DFT results

With optB88-vdW//rev-vdW-DF2, we obtain for the reaction Ir(cyclo[CCH2CH2CHCHCH2CH2CH])(MeCp)* → Ir(MeCp)* + cyclo[CCH2CH2CHCHCH2CH2CH]* on Ir(111) (remark: this method puts whole depositions too far uphill) a reaction energy with each species adsorbed separately of 0.09 eV.
Calculations on the reaction Ru(tmm)(CO)3 → Ru(tmm)(CO)2* + CO* (Ru(tmm)(CO)3 = tricarbonyl(trimethylenemethane)ruthenium) at a full inhibitor layer of aniline (bound by aniline → C6H6N* + H*; 2.7 per nm²) on clean NiSi(010) facet (space group No. 62 in the Pnma setting, shortest lattice vector b) (1.13 nm² cell, gas at 10 Pa) with transition-state theory on r²SCAN+rVV10 (remark: not checked against measurements; from a constrained structure, not a true saddle; the slab has a lower form; with estimated vibrations) yield an activation energy for reaction out of the adsorbed state from the Arrhenius equation at 250 °C of 1.04 eV, a log₁₀ of the Arrhenius prefactor for the surface reaction starting from the adsorbed state, in s⁻¹, at 250 °C of 10.9, a log10[k(250 °C)/s⁻¹] for the adsorbed precursor state reacting of 1.0, a log10 of the back-reaction rate constant in s⁻¹ at 250 °C of 11.2 and a log10 of the one-way (forward) rate per site in s⁻¹ at 250 °C, with no reverse reaction of -5.8.
With LAK on r²SCAN geometries, we obtain for 4H-SiC (P63mc) doped with indium to 1.3×10²¹ cm⁻³ (2.78% of the carbon sites) (periodic array of neutral dopants, site beside 4 Si (hexagonal), at the undoped r2SCAN lattice, site symmetry 3m, no spin-orbit coupling) (remark: not checked against measurements; another form is close in energy, and other methods may prefer it) a net magnetisation per impurity atom of 0.98 Bohr magnetons, a local magnetic moment of In of 0.28 Bohr magnetons and a spin magnetic moment on the atoms coordinating In of 0.18 Bohr magnetons.
Calculations on the gas-phase dissociative electron attachment e⁻ + W(NtBu)(NMe2) → W(NtBu) + NMe2⁻ with ωB97M-V//ωB97X-D3(BJ) (remark: not checked against measurements; a ground state's spin is unsure) yield a minimum energy thermochemically required for the reaction at 0 K of 2.88 eV.
Calculations on the N vacancy in GaN (gallium nitride) (net spin 1 μB at charge +2 and 0 μB at charge +1) with HSE06 (remark: one charge is never the lowest (negative U)) yield a double donor level (2+/+) above E_v of 0.40 eV and a double donor level (2+/+) below E_c of 2.81 eV.
Calculations on a freestanding rutile-type TiO2 (P42/mnm) nanosheet with (100) faces and a thickness of 6 cation layers (2×2 cell, with 8 H2O taken up on each face per 54 Å² cell) with one-shot HSE06 on r²SCAN+rVV10 orbitals and geometries (remark: not checked against measurements; some molecules are loosely bound and turn easily; sensitive to the arrangement of H; one-shot gaps come out too wide in this compound; the k-mesh can miss a band edge) yield an E_vac − E_CBM averaged over both faces of 3.06 eV and a calculated energy band gap (counting any surface states) of 4.0 eV.
Calculations on the reaction BO* → B* + O* on Al-terminated Al3Ti(110) with harmonic transition-state theory on RPBE//rev-vdW-DF2 (remark: the surface itself rearranges) yield a common logarithm of the rate constant of the back reaction in s⁻¹ per site, at 300 °C and unit coverages of 5.5.
Calculations on the aqueous cleavage of the Si-N bond of Si(NH2)3-NHSiH3 (a cluster model of silicon nitride) by HF with H3PO4 (3 further explicit waters, etchant at 1 mol/L, its parts already together, associative path) with B3LYP-D4/C-PCM (remark: this method missed its lab check; probably overstates the barrier, as another protonated group would leave first; ωB97M-V's Si-N barriers are far below those from measured etch rates) yield a Gibbs free energy increase at 25 °C between the two points that define the ωB97M-V barrier of 88.0 kJ mol⁻¹.